Q: What does r2SCAN+rVV10 with PBEsol's Born charges and ε∞ give for rutile TiO2 with 1 Er for Ti and 1 F for O in 8 formula units (lowest arrangement found, stress-free, space group Cm, the ideal rutile cell's axes a ≤ b, single domain at 0 K and fixed strain) (remark: this method missed its lab check; the cell is polar, so this may be a frozen ferroelectric's response; undoped rutile TiO2 comes out much too soft)?
A: The average static dielectric constant is 81.7, the static relative permittivity along the a axis is 86.7, the εb(0) is 86.7 and the zero-frequency relative permittivity for E ∥ c is 71.8.

Task: estimate the LAK on r2SCAN geometries result for an In atom (neighbours O at 2.12, 2.13, 2.14, 2.15 and 2.31 Å; nearest metal In at 3.43 Å; 4.74 Å from the defect) at an O vacancy (charge +1; the missing O was bonded to 1 In and 2 Ga; nearest metals In at 1.5 Å, Ga at 1.8 Å, Ga at 3.5 Å, Ga at 3.5 Å and In at 3.5 Å) in amorphous In-Ga oxide (In:Ga = 1:1) (remark: a learned potential made the glass; this form is never the stable one in HSE06).
Answer: s contribution to the local spin moment in the PAW sphere 0.002 electrons, p-projected spin density integrated over the atomic PAW sphere 0.001 electrons and net spin of d character in the atom's projector augmented-wave sphere 0.001 electrons

Task: estimate the DFT-PBEsol result for polar Pca2₁ ZrO2 containing Gd on 6.25% of cation sites together with compensating O-site vacancies on 1.56% of O sites ((001) film, biaxial strain ε = +1%, one quasi-random cation arrangement in a Zr30Gd2O63 cell) (remark: not checked against measurements).
Answer: direction-averaged clamped-strain static permittivity 28.4, low-frequency dielectric constant along the growth direction at constant strain 31.3, average high-frequency dielectric constant ε∞ 5.42, static relative permittivity εr along the long axis a at constant strain 23.2, static relative permittivity εr along the b axis at constant strain 30.6 and clamped static relative permittivity along the polar axis c 31.3

Task: estimate the HSE06-D3//r2SCAN+rVV10 result for CF2 on 1 ML CH3-capped Si(111) (one CH3 atop each top Si) (undissociated, 0.87 molecules/nm²) (remark: not checked against measurements; at best metastable, as a reacted form is lower in r2SCAN+rVV10).
Answer: adsorbate binding energy Eb (more negative = stronger binding) -0.11 eV

Q: What does r2SCAN+rVV10 give for Ti_6 cluster supported on a WSe2 monolayer (most stable configuration found, no reaction with the surface) (remark: this method missed its lab check; rests on an intact structure that is metastable against reacting with the surface; the program warned about an electronic state)?
A: The binding energy per atom relative to isolated adatoms (positive = bound) is 1.43 eV, the detachment energy of one atom to an isolated adatom is 1.97 eV, the energy per atom above the bulk-metal reference is 1.90 eV, the average energy per atom needed to remove all atoms of the cluster from the surface to vacuum as free atoms is 2.97 eV, the fragmentation energy into adsorbed clusters of 4 and 2 atoms is 2.85 eV and the fragmentation energy into adsorbed clusters of 3 and 3 atoms is 1.94 eV.

Task: estimate the DFT-HSE06 result for the N_O defect in amorphous InGaZnO4 (fourfold O site in the pristine host, with Zn at 1.91 Å and In at 2.16, 2.16 and 2.29 Å) (remark: a learned potential made the glass; not checked against measurements, and a related check on crystals missed; the RPA puts such levels lower in energy; one site in one model).
Answer: (+/−) CTL below the CBM 1.17 eV

Q: What does r2SCAN+rVV10 give for a surface Ir atom (bonded to 9 Ir, and to O of the adsorbate; 0.1 Å above the adsorbate-free surface's top heavy atom; one of 2 alike) beside intact adsorbed OH on bare Ir(111) slab (surface coverage 0.98 nm⁻²)?
A: The Ir-Ir bond length (min) is 2.68 angstrom, the d_max(Ir–Ir) is 2.79 angstrom and the substrate–adsorbate bond distance d(Ir–O) is 2.13 angstrom.

Q: What does r2SCAN+rVV10 on rescaled r2SCAN geometries give for the bound He–vacancy pair, with the vacancy on the Ni site, in nickel monosilicide (space group Pnma, No. 62) (He coordination: 6 Si + 4 Ni) (remark: not checked against measurements)?
A: The binding energy Eb between the vacancy and the He interstitial (zero-point vibrations omitted, positive if binding is favourable) is 1.76 eV and the energy released when the vacancy captures an interstitial He atom (positive if exothermic, with r²SCAN zero-point correction) is 1.79 eV.

Task: estimate the rev-vdW-DF2 result for the cyclo-CH2CH2CHCHCH2CHCHCH adsorption structure on Rh(111).
Answer: net Bader charge of the adsorbate -0.14 e, Δφ on adsorption at 1.01 nm² per adsorbate -1.29 eV and highest harmonic vibrational frequency of the adsorbate 2971 cm⁻¹

Task: estimate the transition-state theory on rev-vdW-DF2//r2SCAN+rVV10 result for bis(ethylcyclopentadienyl)ruthenium adsorbed on a full inhibitor layer of (diethylamino)trimethylsilane (bound by SiMe3(NEt2) + H* → SiC3H9* + C4H11N; 0.7 per nm²) on SiOCH model surface of methylated a-SiO2 (2.8 Si-CH3/nm², 1.4 OH/nm²) (A = 1.45 nm² per cell) (remark: not checked against measurements; one patch of a glass that a learned potential made; the slab may have a lower form; with estimated vibrations).
Answer: Arrhenius E_des for intact molecular desorption at 250 °C 0.61 eV, log10 of the molecular desorption rate constant in s⁻¹ at 150 °C 11.0 and log10 of the molecular desorption rate constant in s⁻¹ at 250 °C 12.4

Q: What does B2GP-PLYP-D3(BJ)//ωB97X-D3(BJ) give for the gas-phase ion-pair formation e⁻ + GaH(OEt) → GaH⁻ + OEt⁺ (rearranged) + e⁻ (remark: not checked against measurements)?
A: The thermodynamic energy threshold E_thr at 0 K is 8.64 eV.

Q: What does ωB97M-V//ωB97X-D3(BJ) give for the gas-phase dissociative electron attachment e⁻ + Hf(SiMe3)(OMe)3 → Hf(SiMe3)(OMe)2⁻ + OCH3 (remark: not checked against measurements)?
A: The thermodynamic energy threshold E_thr at 0 K is 5.06 eV.